Ba/Ta co-doped orthorhombic Pbcn Hf0.5Zr0.5O2 with 3.12% Ba and 6.25% Ta on the cation sites, stress-free, one quasi-random Zr15Hf14Ta2BaO64 cell; r2SCAN+rVV10; mean Bader charge on Ta atoms 3.05 e; mean Bader charge on Hf atoms 2.73 e; mean Bader charge on Zr atoms 2.70 e; mean Bader charge on Ba atoms 1.56 e; mean Bader charge on O atoms -1.35 e
tetragonal (P42/nmc) HfO2 with Mg on 3.12% of the cation sites and Ta on 6.25% of the cation sites, stress-free, one quasi-random Hf29Ta2MgO64 cell; r2SCAN+rVV10; mean Bader charge on Ta atoms 3.02 e; mean Bader charge on Hf atoms 2.74 e; mean Bader charge on Mg atoms 1.77 e; mean Bader charge on O atoms -1.36 e